Simulation summary

## RbSbB2O6 (space group Cc)
r²SCAN shifted to the HSE06 gap results
refractive index at 589 nm (at 12° from c): 1.64
refractive index at 589 nm (along b): 1.70
refractive index at 589 nm (at 48° from a): 1.72

## Ba4Ta2O9 (space group C2/c)
r²SCAN shifted to the HSE06 gap results
refractive index at 589 nm (nearly perpendicular to the ab plane): 1.99
refractive index at 589 nm (at 7° from a): 2.02
refractive index at 589 nm (along b): 2.03

## Li2PbSiSe4 (space group Cm)
r²SCAN shifted to the HSE06 gap with spin–orbit coupling results
refractive index at 589 nm (at 52° from c): 3.24
refractive index at 589 nm (along b): 3.35
refractive index at 589 nm (at 12° from a): 3.40

## Cs3RbCd2Cl8 (space group P-3m1)
r²SCAN+rVV10 shifted to the HSE06 gap results
refractive index at 589 nm (across c): 1.62
refractive index at 589 nm (along c): 1.67

## Rb3CePu2Te6 (space group C2/m)
r²SCAN+rVV10 shifted to the HSE06 gap results
refractive index at 589 nm (perpendicular to the ab plane): 2.25
refractive index at 589 nm (at 30° from a): 2.49
refractive index at 589 nm (at 30° from b): 2.51

## C14H16CuF6N8O6S2 (space group P-1)
r²SCAN+rVV10 shifted to the HSE06 gap results
refractive index at 589 nm (nearly perpendicular to the ab plane): 1.58
refractive index at 589 nm (at 16° from a): 1.60
refractive index at 589 nm (at 42° from b): 1.69

## Na3Yb2CrO6 (space group C2/m)
r²SCAN+U shifted to the HSE06 gap results
refractive index at 589 nm (perpendicular to the ab plane): 1.72
refractive index at 589 nm (along a): 1.83
refractive index at 589 nm (along b): 1.83

## Na4Co7(PO4)6 (space group Cm)
r²SCAN+U shifted to the HSE06 gap results
refractive index at 589 nm (along b): 1.69
refractive index at 589 nm (at 6° from c): 1.70
refractive index at 589 nm (nearly perpendicular to the bc plane): 1.72

## Au2Ga2Se3S (space group C2)
r²SCAN shifted to the HSE06 gap results
refractive index at 589 nm (at 4° from a): 3.02
refractive index at 589 nm (along b): 3.06
refractive index at 589 nm (nearly perpendicular to the ab plane): 3.11

## Tl2MnPuCl8 (space group P2/m)
r²SCAN+U+rVV10 shifted to the HSE06 gap results
refractive index at 589 nm (at 21° from a): 1.80
refractive index at 589 nm (along b): 1.89
refractive index at 589 nm (at 22° from c): 2.06

## EuFe2Cl8 (space group P2/c)
r²SCAN+U+rVV10 shifted to the HSE06 gap results
refractive index at 589 nm (along b): 1.19
refractive index at 589 nm (along c): 1.08
refractive index at 589 nm (along a): 1.75

## NiAs-type MnTe
r²SCAN shifted to the HSE06 gap results
refractive index at 589 nm (across c): 4.04
refractive index at 589 nm (along c): 3.99
lab value: refractive index 3.24 (in the basal plane, measured between 8 and 14 um, light propagating along c), refractive index 3.26 (at 589 nm)

## Cs2CuBr5 (space group I4mm)
r²SCAN+rVV10 shifted to the HSE06 gap results
refractive index at 589 nm (across c): 1.02
refractive index at 589 nm (along c): 0.72

## Cs2ReH9 (space group P-62m)
r²SCAN shifted to the HSE06 gap results
refractive index at 589 nm (across c): 1.73
refractive index at 589 nm (along c): 1.72

## SrCaCu2F8 (space group I-4)
r²SCAN shifted to the HSE06 gap results
refractive index at 589 nm (across c): 1.50
refractive index at 589 nm (along c): 1.45

## IrBiAs (space group P21/c)
r²SCAN shifted to the HSE06 gap with spin–orbit coupling results
refractive index at 589 nm (along b): 4.25
refractive index at 589 nm (at 48° from a): 4.39
refractive index at 589 nm (at 24° from c): 5.00